First-principles data

monoclinic ordered MgGe0.5Si0.5N2 (space group Pc, No. 7), uniaxial [100] strain of -2% by HSE06@PBE => calculated electronic band gap 5.03 eV
GeSiO4 (space group C2) by HSE03 => calculated electronic band gap 5.91 eV
orthorhombic GeNiRuSi (space group Pmn21, No. 31) by r²SCAN+rVV10 => calculated electronic band gap 0.00 eV
InGaS2 (space group Pmn21) by rSCAN => calculated electronic band gap 1.73 eV